- bixbyite In₂O₃, Zn dopant on an In site complexed with a Zr dopant on an In site (Zn_{In}–Zr_{In}), charge 0, on the In site with 6 O at 2.18 Å and the In site with 6 O at 2.13 to 2.23 Å, atom: Zr with 6 O at 2.04 to 2.21 Å, part of the defect: PBEsol ΔSCF on r²SCAN geometries (remark: such values missed their lab check, which had only other elements) ΔEB(Zr 3d) relative to Zr_In (q = +1) -0.45 eV
- a-SiO₂ (4.1 OH/nm²), etch step (*O)SiF3 + HF(g) + MeOH(g) → *OH + CH3OH(g) + SiF4(g) (HF breaking the last Si-O back bond, with MeOH as the proton's relay; once the site has reacted with 2 HF), initial d(Si-F) = 1.56, 1.57, 1.57 Å and d(Si-O) = 1.60 Å at the reacting Si, 1.60 Å bond broken, cell area 1.45 nm²: HSE06-D3(BJ)//r²SCAN+rVV10 (remark: not checked against measurements; a better way to the gas may need less; one patch of a glass that a learned potential made; one site of one small amorphous model; the surface is metastable, as it has a lower form) desorption energy E_des of both gas-phase products 0.99 eV